We ran HISS on a Mg substitutional on Hf (Mg_Hf) in monoclinic hafnium oxide (overall spin moment 1 μB when the defect charge is +1, 0 μB when it is 0) (remark: the same atoms are lower as another defect; such values missed their lab check) and found that its effective vibrational energy ħΩ of the charge +1 state along the +1/0 configuration coordinate is 34 meV, its ΔE_rel at q = 0, initial geometry q = +1 is 1.67 eV, its Huang–Rhys factor in charge state 0, starting from the geometry of charge state +1 is 40, its effective vibrational energy ħΩ of the charge 0 state along the +1/0 configuration coordinate is 38 meV and its emission bandwidth at 0 K for electron capture by a center of charge +1 is 0.63 eV.